Computed values

Within PBEsol on HSE06 geometries, O on As's site next to interstitial H in zinc-blende GaAs (F-43m) (charge +1, spin 1/2, about Cs symmetry, nucleus: As with 4 Ga at 2.45 Å, 6.09 Å from the atom with the most spin, mean of 2 alike) (remark: this charge is never the stable one; the isotropic part lacks core polarization; in a test radical the isotropic part was over 25% off the all-electron value) is found to have an A$_{iso}$(⁷⁵As) of 33.8 MHz and a ⁷⁵As anisotropic hyperfine constant b (A∥ = a + 2b) of 6.33 MHz.